Computed values

[r2SCAN+D4] Hg2 La1 (P6/mmm), (11-20) slab, 7.5 Å thick film: calculated E_gap = 0.0 eV
[DFT-PBEsol] Ge1 O4 Zn2 (I-42d), (110) slab, 10.1 Å thick film: calculated E_gap = 1.7 eV [observed: bulk Ge1 O4 Zn2 (R-3): band gap 4.68 eV]